{"compound": "SnBaNaKO4", "space_group": "P-1, triclinic", "method": "GGA-PBEsol", "volume [A^3/atom]": 16.6}
{"compound": "TaNaN2", "space_group": "R-3m, rhombohedral", "method": "SevenNet-0 (machine-learned potential)", "volume [A^3/atom]": 12.2}